Simulation summary

Q: What does hybrid DFT (HSE06) give for C10H5FN2 (#2)?
A: The calculated least direct gap is 3.16 eV and the calculated band gap with spin-orbit coupling is 3.09 eV.

Task: estimate the DFT (r2SCAN) result for B2CoW2 (#71).
Answer: unscreened plasma energy of free electrons 4.45 eV, least unscreened plasma energy over polarisations 3.75 eV, sunlight absorbed by an opaque piece 43 %, daylight through a 10 nm film 19 %, width of hyperbolic range 0.00 eV and mean interband ε2 from 800 to 2500 nm 37